At the r2SCAN meta-GGA level, sigma-5 (310)[001] symmetric tilt grain boundary in fcc Rh with Co impurity (substituting on the most compressed Rh site, one solute atom per 0.91 nm²) (remark: this method missed its lab check) shows a solute segregation energy, referenced to a substitutional site in bulk Rh (negative values favour segregation) of -0.05 eV.